DFT results

tetragonal perovskite BTO, Ce_Ba by r2SCAN meta-GGA (remark: the perfect host is probably unstable at 0 K) => nearest-neighbour Ce–O distance, charge state +2 2.26 angstrom, Ce displacement from the ideal lattice site, charge state +2 0.50 angstrom, nearest-neighbour Ce–O distance, charge state +1 2.51 angstrom, Ce displacement from the ideal lattice site, charge state +1 0.22 angstrom
HfZrO4 (P-1), Ce on Hf's site, an ordered alloy by r2SCAN meta-GGA (remark: this charge state isn't settled) => nearest-neighbour Ce–O distance, charge state +2 2.12 angstrom, Ce displacement from the ideal lattice site, charge state +2 0.13 angstrom
tausonite (STO), Ce_Ti by r2SCAN meta-GGA => nearest-neighbour Ce–O distance, charge state 0 2.13 angstrom, Ce displacement from the ideal lattice site, charge state 0 0.00 angstrom